Calculated properties

SCAN predicts that TiSiO4 (F-43m) has a calculated minimum direct energy gap of 4.829 eV.